Ag(001) top electrode / P4mm PbTiO3(001) / SrO-terminated SrRuO3(001) bottom electrode stack under short-circuit conditions, 17 cation planes thick, ending in TiO2, cubic perovskite SrRuO3 and fcc Ag strained to fit the film, abrupt single-domain model, polarized away from the top interface, at the interface that the polarization points away from by r²SCAN+rVV10 (remark: not checked against measurements; the top electrode is strained by up to 5.0%) => number of contacts per unit area between film O and electrode Ag atoms 13.3 per nm², minimum O(film)–Ag(electrode) interatomic distance d_min 2.26 angstrom, average O(film)–Ag(electrode) bond length 2.27 angstrom, number of contacts per unit area between film Ti and electrode Ag atoms 26.6 per nm², minimum Ti(film)–Ag(electrode) interatomic distance d_min 3.22 angstrom, average Ti(film)–Ag(electrode) bond length 3.22 angstrom